At the r2SCAN+rVV10 level, cubic Ca₄P (Pm-3m) shows an avg. Bader charge (Ca) of 0.59 e and an avg. Bader charge (P) of -2.34 e.